Computed values

compound; system; method; remark; log10 of the first-order rate constant in s⁻¹ for reaction of the adsorbed reactant at 25 °C; log10 of the first-order rate constant in s⁻¹ for reaction of the adsorbed reactant at 250 °C; log10 of the first-order rate constant in s⁻¹ for reaction of the adsorbed reactant at 600 °C
hydroxylated Al2O3(0001) facet (alpha phase, bridge-site OH at 15.3 per nm²); etch step *Al + *OH + HF(g) + NH3(g) → *Al-F + H2O(g) + NH3(g) (HF turning OH into H2O, with NH3 as the proton's relay), 1.37 nm² cell; transition-state theory on rev-vdW-DF2//r2SCAN+rVV10; "not checked against measurements; a lower path may exist; a surface atom is also pulled from its site; the products lie above the transition state"; -16.3; -4.4; 1.9